hafnium vanadium platinum nitride (Hf2VPtN) in P4/mmm, Va_Pt^{0} defect, supercell size: 30 atoms
functional: HSE
total magnetization of the cell: 8.931 μ_B
maximum spin magnetic moment on a single atom: 1.630 μ_B